Simulation summary

r2SCAN+rVV10 predicts that (ethylcyclopentadienyl)(pyrrolyl)ruthenium adsorbed on amorphous Ta2O5 with 4.7 OH/nm² (A = 1.27 nm² per cell) (remark: one patch of a glass that a learned potential made; the slab has a lower form) has a closest N···Ta contact, N of the molecule to Ta of the surface of 2.36 angstrom and a net QTAIM (Bader) charge of the adsorbed species of 0.11 e.